## Zr3Sn3N8 (R-3m, rhombohedral)
HSE06@PBE results
calculated band-gap energy: 3.0 eV

## ordered SnReS3.5Se0.5 (P3m1, trigonal), +1% biaxial strain in the (0001) plane
vdW-DF-C09 results
calculated band-gap energy: 0.0 eV

## Sn2GeTe3 (P-3m1, trigonal)
r2SCAN results
calculated band-gap energy: 0.2 eV

## Sc2S3 (C2/m, monoclinic), +1% uniaxial strain along [010]
PBE0 results
calculated band-gap energy: 2.7 eV
observed: unstrained Sc2S3 (Fddd): band gap 2.8 eV

## CoNi4Cu5 (P-6m2)
PBEsol results
calculated band-gap energy: 0.0 eV

## Y2Al3BN6 (P3m1, trigonal)
GLLB-SC results
calculated band-gap energy: 3.3 eV

## KAgAlF5 (Pmmm, orthorhombic), +3.38% shear strain between [001] and [100]
GW (G0W0 from PBE) results
calculated band-gap energy: 6.9 eV

## ZnGeN2 (P21/c, monoclinic)
PBEsol results
calculated band-gap energy: 1.6 eV
observed: ZnGeN2 (Pna21): band gap 3.3 eV (approximate value)

## HfWCN (P3m1, trigonal), +1.5% uniaxial strain along [0001]
PW91 results
calculated band-gap energy: 0.0 eV

## PbBi2SnO6 (R32), at 6 GPa
mBJ results
calculated band-gap energy: 1.6 eV

## anatase-type ZrO2 (I41/amd)
HSE06@PBE results
calculated band-gap energy: 5.9 eV
observed: ZrO2 (phase not stated): band gap 5.8 eV (indirect)

## ZnHgS2 (P-4m2), +1.5% uniaxial strain along [100], other dimensions held
PBEsol results
calculated band-gap energy: 0.4 eV